According to PBEsol, A15 V3Ni has an E_f of -0.17 eV per atom.

According to LDA, K5AuPBi (P63mc) (remark: doubtful) has a m_h* (harmonic average over directions) of 1.803 m_0.